First-principles data

According to harmonic transition-state theory on r²SCAN+rVV10//rev-vdW-DF2, the dissociation step Ru(CO)5(ad) → Ru(CO)4(ad) + CO(ad) on Ru(0001) precovered with 7.5 × 10¹⁴ CO/cm² (A = 1.59 nm²) (remark: the same calculation in rev-vdW-DF2 missed its lab check on clean surfaces' barriers; a ligand is bound by another atom than usual; an adsorbed state may be short-lived; the saddle has no imaginary mode on a rigid slab; may be too fast, as any rise to the separated fragments isn't counted) has a log10 of the forward rate constant in s⁻¹ (200 °C) of 6.8, a log10 of the forward rate constant in s⁻¹ (300 °C) of 8.0 and a log10 of the forward rate constant in s⁻¹ (400 °C) of 8.9. According to harmonic transition-state theory on optB88-vdW//rev-vdW-DF2, the reaction Ni(tmeda)Cl2* + Al(N(CH3)2)2* → Ni(tmeda)Cl* + Al(N(CH3)2)2Cl* on Al-terminated NiAl(100) (tmeda: tetramethylethylenediamine) (remark: the same calculation in rev-vdW-DF2 missed its lab check on barriers; the barrier may be far too high, as the path may not begin at the reactant's lowest pose) has a log10 of the forward rate constant in s⁻¹ (200 °C, per site at unit coverages) of 0.9, a log10 of the forward rate constant in s⁻¹ (300 °C, per site at unit coverages) of 3.2, a log10 of the forward rate constant in s⁻¹ (400 °C, per site at unit coverages) of 4.8 and a log10 of the backward rate constant in s⁻¹ (300 °C, per site at unit coverages) of -1.3.